Computed values

## Y2SnCl8 in C2/m
r2SCAN+rVV10 results
Y–Cl nearest-neighbor distance: 2.66 Å
Sn–Cl nearest-neighbor distance: 2.79 Å

## RbPdF4 in C2/c
DFT (r2SCAN) results
Pd–F nearest-neighbor distance: 1.93 Å
Rb–F nearest-neighbor distance: 2.81 Å